GaAl2PAs2 in P3m1; GW (G0W0 from PBE); calculated direct gap Eg,dir 1.873 eV
Pb₂ZrTiO₆ in Pmm2, biaxially strained by +0.5% in the (010) plane; hybrid DFT (HSE06); calculated direct gap Eg,dir 3.623 eV